Computed values

crystal	symmetry	system	theory	remark	result
HfO2(001) (monoclinic, clean surface)	-	Si atom (bonded to 2 N and 2 C) of intact adsorbed SiMe2(NMe2)2, surface coverage 0.95 nm⁻²	r2SCAN on r2SCAN+rVV10 geometries	the surface is metastable, as it has a lower form; a bond of the surface opens	Bader charge of Si (ground state) 2.92 e; Bader charge of Si (with the core hole, counting its charge) 2.36 e; adsorbate's gain of Bader electrons with the core hole (which overstates the charge transfer) 0.11
bare, unpassivated (101) surface of the anatase polymorph of TiO2	-	Si atom (bonded to 2 H and 2 Cl) of intact adsorbed SiH2Cl2, surface coverage 0.86 nm⁻²	r2SCAN on r2SCAN+rVV10 geometries	at best metastable, as a reacted form is lower	Bader charge of Si (ground state) 2.74 e; Bader charge of Si (with the core hole, counting its charge) 1.97 e; adsorbate's gain of Bader electrons with the core hole (which overstates the charge transfer) 0.10
Al3Ni2	P-3m1, no. 164	Si-for-Al substitution, most favorable crystallographically distinct site	r²SCAN	-	Bader charge of Si 0.15 e; magnetic moment of Si 0 μB; relaxation volume -3.0 Å³; shortest Si-Ni distance 2.35 Å; shortest Si-Al distance 2.89 Å
bare β-Si3N4(10-10)	-	surface Si atom (bonded to 3 N, and to C of the adsorbate; 0.4 Å above the adsorbate-free surface's top heavy atom) beside intact adsorbed GaMe3, coverage 0.76 per nm²	r2SCAN on r2SCAN+rVV10 geometries	partly dissociated, with a bond stretched by over 18%; at best metastable, as a reacted form is lower	Bader charge of Si (ground state) 3.05 e; Bader charge of Si (with the core hole, counting its charge) 2.85 e
4H-SiC	P6_3mc, no. 186	vanadium-for-Si substitution adjacent to a Ge-for-Si substitution, 4H, q = +1, Si site with 4 C at 1.89–1.90 Å and Si site with 4 C at 1.88–1.89 Å	r²SCAN	-	Bader charge of Si (mean over 4 atoms 4.1 Å from the defect's centre) 2.77 e; Bader charge of C (one atom 4.5 Å from the defect's centre) -2.76 e; Bader charge of Si (one atom 4.6 Å from the defect's centre) 2.77 e
Si(100)(2×1) with 0.5 ML NH2 and 0.5 ML H paired on each dimer, with NH2 confined to one side of the row	-	surface Si atom (bonded to N and 2 Si, and to C of the adsorbate; 1.5 Å below the adsorbate-free surface's top heavy atom) beside reacted C2H4 (inserted into a surface Si-Si bond), surface coverage 0.85 nm⁻²	r2SCAN on r2SCAN+rVV10 geometries	other products may be lower	Bader charge of Si (ground state) 1.55 e; Bader charge of Si (with the core hole, counting its charge) 0.39 e
hydroxylated hexagonal La2O3(0001), with 10.0 OH per nm²	-	Si atom (in Cl5Si2; bonded to 2 Cl and Si, and to O of the surface) of the adsorbed product of the step O-H* + Si2Cl6 → O-Si(SiCl3)Cl2* + HCl (SiCl3 = trichlorosilyl), coverage 0.83 per nm²	r2SCAN on r2SCAN+rVV10 geometries	one of several forms of this termination; the surface is metastable, as it has a lower form; the product may have lower forms	Bader charge of Si (ground state) 2.09 e
(101) face of alpha-cristobalite (SiO2) bearing 4.9 NH2 groups per square nanometer	-	surface Si atom (bonded to 3 O, and to O of the adsorbate; 1.6 Å below the adsorbate-free surface's top heavy atom) beside reacted O3 (split into H2NO (with NH2 from the slab, with no bond to the surface) and O2 (on Si)), surface coverage 0.61 nm⁻²	r2SCAN on r2SCAN+rVV10 geometries	one of several forms of this termination; the surface is metastable, as it has a lower form; other products may be lower	Bader charge of Si (ground state) 3.21 e; Bader charge of Si (with the core hole, counting its charge) 3.46 e
clean wz-ZnO(10-10) surface	-	Si atom (in H4Si2; bonded to 2 H and Si, and to O of the surface; one of 2 alike) of reacted Si2H6 (split into H4Si2 (on O and Zn) and 2 × H (on Zn)), surface coverage 0.75 nm⁻²	r2SCAN on r2SCAN+rVV10 geometries	other products may be lower	Bader charge of Si (ground state) 2.10 e; Bader charge of Si (with the core hole, counting its charge) 1.22 e; adsorbate's gain of Bader electrons with the core hole (which overstates the charge transfer) 0.47; range of the initial-state Si 2p3/2 shifts over the like atoms (highest less lowest) 0.14 eV